Calculated properties

[r2SCAN+rVV10] p(2×2) buckled-dimer reconstruction of clean Si(100), band of the skeletal bend at CH2 bonded to C and N (one mode per cell) at the reacting site after the step Hf(NEtMe)4 → Hf(NEtMe)3* + NEtMe*, 1.2 nm² surface cell (remark: the product may have lower forms): harmonic frequency = 309 cm⁻¹, harmonic wavenumber ν̃ of the deuterated analogue (D instead of H) = 273 cm⁻¹
[DFT (PBEsol)] AlN(10-10) with all Al on-top sites singly occupied by NH2 and all N on-top sites by H, band of the antisymmetric deformation of CH3 bonded to N (mixed with the antisymmetric deformation of CH3 bonded to C; scissor of CH2 bonded to C and N; 7 modes per cell) at the reacting site after the step N-H* + Hf(NEtMe)4 → N-Hf(NEtMe)3* + HNEtMe, 0.9 nm² surface cell (remark: the product may have lower forms): intensity-weighted mean harmonic frequency = 1415 cm⁻¹
[HSE06 at r2SCAN's lattice] alpha-Al2O3, H interstitial next to Cl at the O position (H_i–Cl_O), charge 0, C1 symmetry, local vibrational mode: the 3rd highest of 3, a bend or wag of H across its bonds to Al and Al: vibrational wavenumber in the harmonic approximation using a cell with 80 sites and a single k point = 1307 cm⁻¹
[r2SCAN meta-GGA] C in Fd-3m, cubic, substitutional B next to substitutional Al (B_C–Al_C), charge 0, C3v symmetry, local vibrational mode: the only one, 2-fold degenerate: harmonic vibrational frequency = 1376 cm⁻¹, harmonic vibrational wavenumber (fewer displacements, as in the comparison of functionals) = 1379 cm⁻¹, harmonic wavenumber ν̃ after ¹¹B → ¹⁰B isotope substitution of the defect boron atom = 1397 cm⁻¹
[r2SCAN+rVV10] Ge(100)-(2×1), with one OH and one H on each dimer, and every OH on the same side of the row, band of the symmetric C-H stretch of CH3 bonded to N (6 modes per cell) at the reacting site after the step O-H* + Hf(NMe2)4 → O-Hf(NMe2)3* + HNMe2, 1.3 nm² cell (remark: the product may have lower forms): intensity-weighted mean harmonic frequency = 2931 cm⁻¹, anharmonic wavenumber ν̃_anh (Morse approximation) = 2796 cm⁻¹, harmonic wavenumber ν̃ of the deuterated analogue (D instead of H) = 2103 cm⁻¹
[RPBE at r2SCAN's lattice] beta-Si3N4, H interstitial next to Ti at the Si position (H_i–Ti_Si), charge +1, C1 symmetry, local vibrational mode: the 2nd highest of 4, a bend or wag of H across its bond to N: harmonic vibrational frequency = 1340 cm⁻¹
[ωB97X-D3(BJ)] gaseous PtS2⁺, quartet, rearranged, cation of: platinum disulfide (remark: a ground state's spin is unsure): harmonic wave number ν̃ of vibration 1 of 3 in order of increasing energy = 212 cm⁻¹, harmonic wave number ν̃ of vibration 2 of 3 in order of increasing energy = 253 cm⁻¹, harmonic wave number ν̃ of vibration 3 of 3 in order of increasing energy = 596 cm⁻¹
[PBEsol at r2SCAN's lattice] Hf1 O4 Zr1 in Pc, monoclinic, H interstitial next to Y at the Zr position (H_i–Y_Zr), polar orthorhombic phase, Hf and Zr in alternate (001) planes, charge 0, C1 symmetry, local vibrational mode: the 2nd highest of 3, a bend or wag of H across its bond to O: harmonic vibrational frequency = 918 cm⁻¹
[PBEsol at r2SCAN's lattice] alpha-quartz SiO2 in P3221, N on O's site next to P on Si's site, charge 0, C1 symmetry, local vibrational mode: the 3rd highest of 3, in a phonon gap (remark: its lab check passed, but had no case like this): harmonic vibrational frequency = 984 cm⁻¹
[HSE06 at r2SCAN's lattice] monoclinic HfO2 in P2_1/c, monoclinic, H interstitial next to Al at the Hf position (H_i–Al_Hf), charge 0, C1 symmetry, local vibrational mode: the 2nd highest of 2, a bend or wag of H across its bond to O: harmonic vibrational frequency = 977 cm⁻¹
[PBEsol at r2SCAN's lattice] In1 P1, H interstitial (H_i), charge +1, C3v symmetry, local vibrational mode: the highest of 4 found about its light atoms, mainly a stretch of P-H (remark: further local modes may be missing): vibrational wavenumber in the harmonic approximation using a cell with 64 sites and a single k point = 2266 cm⁻¹
[PBEsol at r2SCAN's lattice] sinoite (Si2N2O), H interstitial next to a vacant O site (H_i–Va_O), charge -1, C1 symmetry, local vibrational mode: the highest of 2, mainly a stretch of Si-H: harmonic vibrational frequency = 1778 cm⁻¹